Simulation summary

Formula  Symmetry  Case  Theory  Remark  Germanium-73 hyperfine tensor eigenvalue closest to zero [MHz]  Intermediate-magnitude principal value of the ⁷³Ge hyperfine tensor [MHz]  ⁷³Ge principal hyperfine coupling constant (largest in magnitude) [MHz]
diamond-cubic Ge  Fd-3m  Au on Ge's site, at the measured lattice, charge 0, spin 1/2, about Cs symmetry, nucleus: Ge with 4 Ge at 2.44 to 2.45 Å, 4.0 Å from the atom with the most spin, mean of 2 alike  HSE06  sensitive to the k-mesh; the isotropic part lacks core polarization  -3.51  -3.57  -6.74